IrRhIn2 [P4/mmm] by SevenNet-0 (machine-learned potential) => volume 17 Å^3/atom
NaAuTe [F-43m] by DFT-LDA (remark: without LO-TO splitting) => maximum zone-center phonon frequency (no LO-TO splitting) 192 cm-1
NiCuAl [Imma] by r2SCAN meta-GGA => formation enthalpy -0.1 eV atom⁻¹
Cs2KAuF6 [Fm-3m], on the lattice of Cs2KCuF6 by HSE06 hybrid DFT (remark: doubtful: the cells may be in different spin or electronic states, so their differences needn't come from the stated change; without LO-TO splitting) => maximum zone-center phonon frequency (no LO-TO splitting) 518 cm-1